DFT results

| formula | system | method | remark | transition level above valence band of Si0.75Ge0.25 (+1/0) [eV] | transition level below conduction band of Si0.75Ge0.25 (+1/0) [eV] | transition level above valence band of amorphous SiO2 (+1/0) [eV] | transition level below conduction band of amorphous SiO2 (+1/0) [eV] |
|---|---|---|---|---|---|---|---|
| a Si dangling bond (backed by two Si and one Ge) near the interface of nitrided SiO2 on Si0.75Ge0.25(110) strained to Si | 0.7 Å into the Si0.75Ge0.25 from interface 1 | HSE | one site in one model; one charge is only metastable; this method failed its lab check on Si and SiC | -0.11 | 1.01 | 3.66 | 3.81 |